First-principles data

At the DD-r2SCANH level, orthorhombic CdLiRbS2 [F222] shows a calculated electronic band gap of 3.82 eV.
According to HISS, Cs4RuO4 [C2/m] has a calculated electronic band gap of 2.70 eV.
According to sX-LDA, monoclinic AgIBr2 [C2/m] has a calculated electronic band gap of 1.08 eV.
At the DFT-PBEsol level, MnPd3Ga2 [P4/mmm] shows a calculated electronic band gap of 0.00 eV.
Measurements on Si0.5Ge0.5 (alloy, amorphous) find an optical gap of 1.45 eV (film, hydrogenated a-Si,Ge:H, about 50 at.% Ge, glow discharge, Tauc plot). At the DFT-PBEsol level, orthorhombic ordered Si0.5Ge0.5 [Fmmm] shows a calculated electronic band gap of 0.00 eV.
According to OFR2, rhombohedral BaNa4As2 [R-3m] has a calculated electronic band gap of 0.82 eV.
At the HSEsol level, tetragonal ordered In0.6Ga0.4Te [I4/mmm] shows a calculated electronic band gap of 0.00 eV.
At the DFT-HSE06 level, orthorhombic InBiO3 [Pna21] shows a calculated electronic band gap of 4.23 eV.
At the r2SCAN+rVV10 level, orthorhombic In4PAsSb2 [Amm2] shows a calculated electronic band gap of 0.00 eV.
At the DFT-HSE06 level, orthorhombic AlHg2KS4 [I222] shows a calculated electronic band gap of 2.70 eV.
According to DFT-HSE06, a 2D sheet of monoclinic Sn2MnO2Cl2 [C2/m] (2L) (remark: not the ground state) has a calculated electronic band gap of 2.90 eV.
According to DD-RSH-CAM, monoclinic ZnCs2SbH [P21/m] has a calculated electronic band gap of 2.38 eV.
At the HSEsol level, a (1 1 0) slab of tetragonal InRu2Ta [P4/mmm] (film thickness 4.5 Å) shows a calculated electronic band gap of 0.00 eV.
According to HSEsol, a (0 0 1) slab of orthorhombic CdPb2S3 [Immm] (film thickness 18.2 Å) has a calculated electronic band gap of 1.06 eV.
At the DFT-HSE06 level, the (110) surface of Mn2FeGe [F-43m] (4.0 Å film) shows a calculated electronic band gap of 0.00 eV.
At the DFT-HSE06 level, trigonal NbTa2SiC4 [P3m1] shows a calculated electronic band gap of 0.00 eV.